First-principles data

Compound & Case & Method & Result \\
\hline
HCl on fluorinated α-Al2O3(0001) with a terminal F coverage of 5.1 nm⁻² and a bridging F coverage of 5.1 nm⁻² & coverage 0.73 per nm², intact & r²SCAN+rVV10 & shortest bond from adsorbate Cl to surface Al 2.49 Å; closest H···F hydrogen-bonding contact, adsorbate Cl-H as donor 1.59 Å; largest adsorption-induced change in Cl-H bond length 0.043 Å \\
atomic chlorine adsorbate on unpassivated NiAl(110) & coverage 1.08 per nm² & RPBE & shortest bond from adsorbate Cl to surface Al 2.31 Å \\